{"compound": "H-free amorphous silicon oxycarbide with 9 at.% C (Si42C10O64 model)", "system": "one CO molecule, lowest-energy interstitial site of one cell, centre 3.19 Å from the nearest pristine host atom, shortest contact with the host C···O 3.03 Å, static configuration", "method": "r²SCAN+rVV10", "remark": "the glass is a bond-switching model; for the intact gas, which may also react with the glass", "Bader charge of the molecule [e]": 0.00, "bond length in the molecule [Å]": 1.135, "largest displacement of an atom of the glass [Å]": 0.02, "strain energy of the glass [eV]": 0.00}
{"compound": "amorphous In2O3", "system": "H atom (neighbours In at 1.88 Å (which has 4 O), In at 2.10 Å (5 O); nearest O at 2.70 and 2.72 Å) at an O vacancy holding two H (charge +2; as one H on metal and a hydroxyl; the missing O was bonded to 4 In; nearest metals In at 2.1 Å, In at 2.5 Å, In at 2.8 Å, In at 2.9 Å and In at 3.5 Å)", "method": "HSE06 on r²SCAN geometries", "remark": "such values missed their lab check, which had only other elements; a learned potential made the glass", "quadrupole coupling C_Q of ²H [MHz]": 0.034, "field-gradient asymmetry η": 0.72}
{"compound": "Rh(CH2CHCCH2)Cp adsorbed on Rh(211)", "method": "rev-vdW-DF2", "shortest bond from adsorbate Rh to surface Rh [Å]": 2.56, "shortest bond from adsorbate C to surface Rh [Å]": 2.12, "shortest bond from adsorbate H to surface Rh [Å]": 1.96, "longest Rh-C bond length within the adsorbate [Å]": 2.23, "longest C-C bond length within the adsorbate [Å]": 1.48, "C-H bond length within the adsorbate [Å]": 1.14}
{"compound": "dimerized Ge(100)-(2×1) slab with one Ge–OH and one Ge–H bond per dimer (all Ge–OH on the same side of the row)", "system": "band of the rock of CH2 bonded to C and N (mixed with the rock of CH3 bonded to C; the lower in wavenumber of 2 such; 2 modes per cell) at the reacting site after the step O-H* + Hf(NEtMe)4 → O-Hf(NEtMe)3* + HNEtMe, cell area 1.3 nm²", "method": "GGA-PBEsol", "remark": "the product may have lower forms", "harmonic wavenumber (intensity-weighted mean) [cm-1]": 765}
{"compound": "the reaction CH3CH2CH3* → CH3CHCH3* + H* on Si-terminated NiSi2(111)", "method": "r²SCAN+rVV10//rev-vdW-DF2", "remark": "the same calculation in rev-vdW-DF2 missed its lab check", "activation barrier from the adsorbed reactant [eV]": 1.42, "energy of the transition state relative to the gas-phase reactant [eV]": 1.13}
{"compound": "InP", "system": "P_i, charge 0, spin 1/2, about Cs symmetry, nucleus: In with 5 P at 2.53 to 2.93 Å, 2.93 Å from the atom with the most spin, mean of 2 alike", "method": "r²SCAN on HSE06 geometries", "remark": "the isotropic part lacks core polarization; in a test radical the isotropic part was over 25% off the all-electron value", "isotropic ¹¹⁵In hyperfine coupling a [MHz]": -25.2, "axial ¹¹⁵In hyperfine coupling b (A∥ = a + 2b) [MHz]": -5.98}
{"compound": "the gas-phase dissociation Co(SiCl3)(CO)2⁺ → Co(SiCl3)(CO)⁺ (rearranged) + CO", "method": "ωB97M-V//ωB97X-D3(BJ)", "remark": "not checked against measurements", "dissociation energy at 0 K [eV]": 1.17}
{"compound": "gaseous Si(allyl)Cl3", "method": "PBE0-D3(BJ)", "dipole moment [D]": 1.79, "HOMO energy [eV]": -7.66, "computed HOMO-LUMO gap [eV]": 7.11, "zero-point energy [kJ/mol]": 200.7, "standard entropy at 298 K [J/(mol K)]": 408, "harmonic wavenumber of the strongest infrared band [cm-1]": 595}
{"compound": "c-[C(CH(CH3)2)CH2CH2C(CH3)CHCH] adsorbed on Ru(10-15)", "method": "detailed balance with unit sticking on RPBE//rev-vdW-DF2", "remark": "the same calculation in rev-vdW-DF2 missed its lab check on binding energies", "log10 of the desorption rate constant in s⁻¹ (200 °C)": 7.4, "log10 of the desorption rate constant in s⁻¹ (300 °C)": 9.5, "log10 of the desorption rate constant in s⁻¹ (400 °C)": 10.9}
{"compound": "F on O's site in amorphous Ga-Zn oxide (Ga:Zn = 2:1)", "system": "at an O site originally bonded to Ga at 1.84 Å, Ga at 1.86 Å, Ga at 1.87 Å, Fermi level at the conduction band minimum, against ½F2 and ½O2", "method": "HSE", "remark": "a learned potential made the glass; not checked against measurements; one site in one model; the ion has left its site, so it's more like an interstitial near a neutral vacancy", "formation energy (charge -1) [eV]": 0.73}
{"compound": "gas-phase ion-pair formation e⁻ + GeMe3(CF3) → GeMe3⁺ + CF3⁻ + e⁻", "method": "PBE0-D3(BJ)//ωB97X-D3(BJ)", "remark": "not checked against measurements", "thermochemical threshold energy at 0 K [eV]": 8.14}
{"compound": "tetragonal IrO2", "space_group": "#136", "system": "vacancy-mediated ruthenium diffusion, Ir-substitutional, in a pair with V_Ir, rich limits at Δμi = 0 or zero vacancy formation energy, whichever is reached first, without other compounds", "method": "r²SCAN", "remark": "this method missed its lab check; a lower path may be missing; diffusion in real samples may be far faster", "activation energy of diffusion with equilibrium vacancies (Ir-rich) [eV]": 8.60, "activation energy of diffusion with equilibrium vacancies (O-rich) [eV]": 5.74}
{"compound": "H-terminated Si(100)-(2×1) (one H per dimer atom)", "system": "etch step (*O)2(*SiH)SiF + HF(g) + H2O(g) → (*O)(*SiH)SiF2 + *OH + H2O(g) (HF breaking the Si-O back bond, with H2O as the proton's relay; O inserted in two of its back bonds), 1.18 nm² surface cell", "method": "HSE06-D3(BJ)//r²SCAN+rVV10 with a ωB97M-V cluster correction", "remark": "not checked against measurements", "co-adsorption energy of both molecules before reaction (negative if bound) [eV]": -0.77, "reaction energy (from the separated reactants to the separated products) [eV]": -0.48, "reaction energy (from the separated reactants to the adsorbed products, before desorption) [eV]": -0.77, "desorption energy of the gaseous product [eV]": 0.29}
{"compound": "antipolar orthorhombic (Pbca) ZrO2 with La on 12.5% of the cation sites and Ta on 12.5% of the cation sites", "system": "stress-free, one quasi-random Zr24La4Ta4O64 cell", "method": "r²SCAN", "remark": "not checked against measurements", "shortest edge of the pseudocubic cell [Å]": 5.111, "middle edge of the pseudocubic cell [Å]": 5.162, "longest edge of the pseudocubic cell [Å]": 5.304}
{"compound": "rutile TiO2", "system": "(001) epilayer with +1% biaxial strain, sp. gr. I212121", "method": "GGA-PBEsol", "remark": "not checked against measurements; its symmetry isn't settled", "strain energy relative to the stress-free cell [meV per formula unit]": 6.3, "mean in-plane stress (positive if tensile) [GPa]": 3.1}
{"compound": "amorphous indium gallium zinc oxide with an atomic ratio of In:Ga:Zn = 4:1:1", "system": "O atom (bonded to 2 In and 1 Ga; 2.79 Å from the defect) at an O vacancy holding two H (charge +2; as one H on metal and a hydroxyl; the missing O was bonded to 3 In and 1 Ga; nearest metals In at 2.2 Å, In at 2.2 Å, In at 2.3 Å, Ga at 2.4 Å and In at 3.1 Å)", "method": "LAK on r²SCAN geometries", "remark": "such values missed their lab check; a learned potential made the glass", "quadrupole coupling C_Q of ¹⁷O [MHz]": 4.50}
{"compound": "dissociation of adsorbed NH into adsorbed H and adsorbed N on the Si-terminated (111) surface of C54 TiSi2", "method": "harmonic transition-state theory on r²SCAN+rVV10//rev-vdW-DF2", "remark": "the same calculation in rev-vdW-DF2 missed its lab check on barriers", "log10 of the forward rate constant in s⁻¹ (200 °C)": 1.0, "log10 of the forward rate constant in s⁻¹ (300 °C)": 3.2, "log10 of the forward rate constant in s⁻¹ (400 °C)": 4.7, "log10 of the backward rate constant in s⁻¹ (300 °C, per site at unit coverages)": 0.9}
{"compound": "B3 AlP", "system": "O_P, defect charge -1, O in a relaxed off-site position, scattering by free carriers excluded, 1e20 defects per cm³", "method": "PBEsol (partly with r²SCAN force constants) + T-matrix and Boltzmann transport", "remark": "the same calculation in r2SCAN missed its lab check on dopants that give free carriers", "lattice thermal conductivity at 300 K (with only the defect's mass change) [W/(m K)]": 76.6}
{"compound": "rutile SnO2", "space_group": "#136", "system": "(Ga_Sn + H_i) complex, charge-state-specific ground-state geometry", "method": "HSE", "remark": "the supercell may bias an open shell's anisotropy; not checked against measurements", "slope of the formation energy with tensile biaxial strain in the (001) plane (charge +1, Fermi level at the valence band top) [meV/%]": -10, "slope of the formation energy with tensile strain under uniaxial stress along [100] (charge +1, Fermi level at the valence band top, minimum over orientations) [meV/%]": -22, "slope of the formation energy with tensile strain under uniaxial stress along [100] (charge +1, Fermi level at the valence band top, maximum over orientations) [meV/%]": 18}
{"compound": "[Al(C2H7O7P2)(H2O)4]²⁺ complex in water", "system": "octahedral, singlet, ligand bound by 2 phosphoryl O, protonated at alcohol O and phosphoryl O ×3; ligand, in any protonation state: 1-hydroxyethane-1,1-diphosphonate", "method": "ωB97M-V/SMD//B3LYP-D4 with no outer waters", "HOMO energy [eV]": -10.630, "LUMO energy (may be a diffuse state) [eV]": 0.319, "continuum solvation energy [kJ/mol]": -943.0, "dipole moment (about the center of mass) [D]": 24.68}
{"compound": "isolated neutral W–Os diatomic system", "system": "lowest potential curve found, separated-atom asymptote set to zero", "method": "scalar-relativistic ωB97M-V", "remark": "not checked against measurements", "interaction energy (0.45 Å apart) [eV]": 7416.7, "interaction energy (0.5 Å apart) [eV]": 5213.6, "interaction energy (0.6 Å apart) [eV]": 2628.3, "interaction energy (0.7 Å apart) [eV]": 1423.5, "interaction energy (0.8 Å apart) [eV]": 805.3, "interaction energy (0.9 Å apart) [eV]": 467.1}
{"compound": "H interstitial in a stack of monoclinic HfO2(001) between two TaC(001) electrodes", "system": "3.8 angstrom beneath interface no. 2 within the electrode, 7.5×10¹³ per square centimetre", "method": "HSE", "remark": "one site in one model", "Bader charge of the H atom [e]": -0.17}
{"compound": "isolated neutral Lu–Hf diatomic system", "system": "lowest-energy electronic solution found", "method": "scalar-relativistic r²SCAN", "highest occupied orbital energy (0.4 Å apart) [eV]": -2.64, "highest occupied orbital energy (0.45 Å apart) [eV]": -2.66, "highest occupied orbital energy (0.5 Å apart) [eV]": -4.24, "highest occupied orbital energy (0.6 Å apart) [eV]": -5.32, "highest occupied orbital energy (0.7 Å apart) [eV]": -5.02, "highest occupied orbital energy (0.8 Å apart) [eV]": -5.21}
{"compound": "solid Zn(Me)2", "system": "molecular crystal, space group P21/c, 4 formula units per primitive cell", "method": "rev-vdW-DF2", "remark": "this method missed its lab check on differences between like compounds; probably too high, as the crystal has no thermal expansion or disorder", "sublimation entropy at 298 K and 1 bar [J/(mol K)]": 148}
{"compound": "atomic H on the Cu(100) surface", "system": "1.7 H atoms/nm², most stable site", "method": "BEEF-vdW on rescaled rev-vdW-DF2 geometries", "remark": "the same calculation in rev-vdW-DF2 missed its lab check on pure metals", "adsorption energy (H taken from gaseous ½ H2, negative if exothermic) [eV]": 0.13}
{"compound": "the gas-phase protolysis SiH2Cl2 + N2H4 → SiHCl2NHNH2 + H2", "method": "r²SCAN-D4//ωB97X-D3(BJ)", "remark": "the same calculation in ωB97M-V missed its lab check on activation energies", "activation enthalpy at 298 K (from separated reactants, singlet path) [kJ/mol]": 105.9}
{"compound": "CH3NCH adsorbate on Mo5Si3(110), Si-terminated", "method": "rev-vdW-DF2", "shortest bond from adsorbate C to surface Si [Å]": 1.90, "shortest bond from adsorbate C to surface Mo [Å]": 2.28, "shortest bond from adsorbate N to surface Mo [Å]": 2.11, "C-H bond length within the adsorbate [Å]": 1.10, "longest C-N bond length within the adsorbate [Å]": 1.47}
{"compound": "a-SiO2 slab with 4.1 surface OH per nm²", "system": "TiCl4 adsorbed on a full inhibitor layer of bis(dimethylamino)dimethylsilane (bound by SiMe2(NMe2)2 + H* → SiC4H12N* + C2H7N; 2.1 per nm²), less one molecule per cell,, 1.45 nm² supercell", "method": "optB88-vdW//r²SCAN+rVV10", "remark": "not checked against measurements; one patch of a glass that a learned potential made; the reference layer relaxed to a lower form; the slab has a lower form", "molecular adsorption energy (negative if bound) [eV]": -0.51}
{"compound": "the gas-phase dissociation PH(iPr)⁺ (rearranged) → P(iPr)⁺ (rearranged) + H", "method": "ωB97M-V//ωB97X-D3(BJ)", "remark": "not checked against measurements", "dissociation energy at 0 K [eV]": 3.43}
{"compound": "Cu2O(100) slab with 5.6 bridge-bonded OH per nm² (native Cu oxide model)", "system": "reaction [C4H9S]* + HfCl4 → Cl* + [C4H9S]HfCl3 at a full inhibitor layer of butanethiol (bound by BuSH + OH* → C4H9S* + H2O; 5.6 per nm²), less one molecule per cell,, surface cell area 1.43 nm², p = 10 Pa", "method": "transition-state theory on rev-vdW-DF2//r²SCAN+rVV10", "remark": "not checked against measurements; from a constrained structure, not a true saddle; the true top may be higher; with estimated vibrations", "log10 of the net rate per site in s⁻¹, ignoring competing reactions (150 °C)": -23.6, "log10 of the net rate per site in s⁻¹, ignoring competing reactions (250 °C)": -19.2, "log10 of the net rate per site in s⁻¹, ignoring competing reactions (350 °C)": -16.2}
{"compound": "a free-standing (100) film of 6 cation layers cut from tetragonal (P42/nmc) Hf0.5Zr0.5O2", "system": "indexed on a 3.6 × 3.6 × 5.2 Å cell, Hf and Zr in alternate planes, bare", "method": "HSE06 on r²SCAN+rVV10 geometries", "remark": "not checked against measurements; the film left that phase as it relaxed, and what it became depends on the search; the k-mesh can miss a band edge", "ionisation energy (mean of both faces) [eV]": 6.71, "electron affinity (mean of both faces) [eV]": 1.59, "computed band gap (counting any surface states) [eV]": 5.12}
{"compound": "monoclinic HfO2", "space_group": "#14", "system": "Ir_Hf, charge-state-specific ground-state geometry", "method": "r²SCAN", "remark": "the spin is unsure; not checked against measurements", "transition level above valence band (+1/0) [eV]": 1.09, "pressure coefficient of the transition level's height above the valence band (+1/0) [meV/GPa]": 26, "pressure coefficient of the transition level's depth below the conduction band (+1/0) [meV/GPa]": -21}